Simulation summary

Crystal, Symmetry, System, Method, Remark, Result
BaAu2(SO4)4, "C2/m, no. 12", calculated at 600 K, DFT-r2SCAN, -, 4ph percentage of the scattering rate of heat-carrying modes 18; percentage contribution of tunneling to thermal conductivity 24
Cu2MgSiSe4, "I-42m, no. 121", hole carriers, HSE06 + spin-orbit coupling, -, "Seebeck coefficient (1e+18 cm⁻³ doping, 900 K) 734 μV K⁻¹; Seebeck coefficient (1e+19 cm⁻³ doping, 900 K) 536 μV K⁻¹; Seebeck coefficient (1e+20 cm⁻³ doping, 900 K) 343 μV K⁻¹; Seebeck coefficient (1e+21 cm⁻³ doping, 900 K) 178 μV K⁻¹"
Na2MgPb, "P6_3/mmc, no. 194", -, r²SCAN + spin-orbit coupling, "The undoped crystal's own electrons and holes change the coefficient by 10 μV/K or more up to 10²⁰ per cm³ at 300 K, up to 10²⁰ at 600 K and up to 10²⁰ at 900 K, and the second set's often at heavier doping and lower temperature too. Those values, of which some even have their sign reversed, hang on the overlap, and on giving electrons and holes the same relaxation time. r2SCAN can close a real gap. HSE06 gives these bands no gap", undoped thermopower S at room temperature with relaxation time inversely proportional to the DOS 2 μV K⁻¹; undoped thermopower S at 600 K with relaxation time inversely proportional to the DOS 1 μV K⁻¹
In6WO12, "R-3, no. 148", "indium interstitial (In_i), growth conditions most conducive to defect formation", r²SCAN with HSE06 band edges, -, ΔEf(q = +3) with the Fermi energy at the VBM -5.57 eV
R-3c IrF3(10-11) on Pmc21 AlGaN2(010) [wurtzite (10-10)], -, -, r²SCAN+rVV10, -, ideal work of separation 1.53 J m⁻²; potential step due to the interface dipole 1.51 eV
CeIrSi2, Cmcm, 193Ir Mössbauer spectrum, DFT-r2SCAN, -, Mössbauer quadrupole splitting of iridium -0.65 mm/s; electric field gradient (EFG) Vzz at iridium nuclei -3.80 ×10²¹ V/m²; asymmetry parameter of the electric field gradient at Ir 0.85
BaScPt, "P4/nmm, no. 129", -, r²SCAN+rVV10, -, Fermi-level density of states 0.70 per eV per atom
FeNi5Pd2, "I4/mmm, no. 139", -, r²SCAN + spin-orbit coupling, -, iron orbital moment m_orb for S ∥ c 0.053 μ_B; palladium orbital moment m_orb for S ∥ c 0.022 μ_B; m_orb(Fe) for M ∥ a 0.052 μ_B; m_orb(Pd) for M ∥ a 0.019 μ_B